Crystal & Case & Theory & Remark & Segregation energy from its most stable site in bulk Mo (negative if bound) (most stable site) [eV] \\
\hline
S at the Σ5 (310)[001] symmetric tilt boundary in body-centred cubic Mo & 1.27 solute atoms per nm² & DFT (PBEsol) & the same calculation in r2SCAN missed its lab check & -2.05 \\